Simulation summary

Within DFT (r2SCAN), Sr2PdZn2P3 [P6_3/mmc] is found to have an unscreened Drude plasma frequency ħω_p of 2.98 eV, a smallest principal value of unscreened ħω_p of 0.18 eV, a lowest plasmon frequency of 14.20 eV, an interband threshold energy Eib of 0.66 eV, an αs (opaque sample) of 66 % and a daylight transmission at 10 nm thickness of 55 %. Within DFT (r2SCAN), La2Pd4As3P [P-4m2] is found to have an unscreened Drude plasma frequency ħω_p of 3.83 eV, a smallest principal value of unscreened ħω_p of 2.71 eV, a lowest plasmon frequency of 14.66 eV, an αs (opaque sample) of 46 %, a daylight transmission at 10 nm thickness of 32 % and a width of the hyperbolic frequency range of 0.00 eV.